Simulation summary

| crystal | symmetry | method | theoretical density [g/cm^3] | mean NN distance [Å] | unit-cell parameter a [Å] | cell length b [Å] | length of lattice vector c [Å] | conventional unit-cell parameter β [deg] |
|---|---|---|---|---|---|---|---|---|
| Ag2ZnGeSeTe3 | Cm | r²SCAN | 5.818 | 2.564 | 8.452 | 8.583 | 7.663 | 123.1 |
| Na2CdSiSeTe3 | Cm | r²SCAN | 4.317 | 2.589 | 8.308 | 8.708 | 7.373 | 110.8 |